V2Ni9Al [P4/mmm]
functional: r2SCAN
magnetic moment per atom: 0.00 μB per atom

ordered Rb0.5Na0.5SnBr3 [R3]
functional: r2SCAN+rVV10
shortest Sn–Br distance: 2.79 Å
shortest Na–Br distance: 2.98 Å
shortest Rb–Br distance: 3.36 Å

C6H16Br4CuN2 [P-1]
functional: r2SCAN+rVV10
n(C 2p) per atom summed over filled states: 2.9
band center ε_2p − E_VBM of occupied C states: -5.31 eV
n(Br 4p) per atom summed over filled states: 5.6
band center ε_4p − E_VBM of occupied Br states: -1.44 eV

Al2Cu7Y3 [R-3m]
functional: r2SCAN
Re εr at 633 nm wavelength: -10
imaginary permittivity ε″ at 633 nm: 14